Computed values

r2SCAN meta-GGA run on monoclinic KScTeS in C2/m, #12 finished: heat of formation = -1.71 eV per atom